Computed values

1. EuAg2Al3 (space group P6/mmm): DFT-r2SCAN wavelength of the dip in R(λ) 450 nm, reflectance at the dip 53 %
2. Zr2MoAl3 intermetallic (space group R-3m, No. 166): DFT-r2SCAN wavelength of the dip in R(λ) 500 nm, reflectance at the dip 48 %
3. Y2Pt2Ge (space group C2/c): DFT-r2SCAN wavelength of the dip in R(λ) 410 nm, reflectance at the dip 37 %
4. LaCu2ZnAl intermetallic (space group I-4m2, No. 119): DFT-r2SCAN wavelength of the dip in R(λ) 650 nm, reflectance at the dip 57 %